Pb2CdS2Se in C2/m by SOGGA → hole mass (harmonic mean over directions) 0.216 m_e
SbGa3N4 in Cm by DFT-r2SCAN → hole mass (harmonic mean over directions) 0.846 m_e